Simulation summary

Within DFT (r2SCAN), Sn$_{2}$HfSiO$_{8}$ in Cmmm is found to have a computed direct band gap of 2.991 eV.

Sc$_{2}$AlN$_{3}$ in P-3m1 was studied in HSE03, where its computed direct band gap equals 2.857 eV.

Within GW (G₀W₀@HSE06), YScAu$_{2}$O$_{6}$ in P2/m is found to have a computed direct band gap of 2.704 eV.

Within MGGAC, AlN (uniaxially strained by -2% along [0001]) is found to have a computed direct band gap of 5.413 eV. When unstrained AlN (2H, P63mc) is measured, the band gap is 6.2 eV (direct).